Calculated properties

compound & space group & method & remark & excess enthalpy over a mechanical mixture of P21/c MgCuF4 and P21/c BeCuF4 [meV atom⁻¹] \\
\hline
Cu2BeMgF8 & P-1, #2 & GGA-PBEsol & doubtful: the cell and its end members may not have kept one structure & 7.853 \\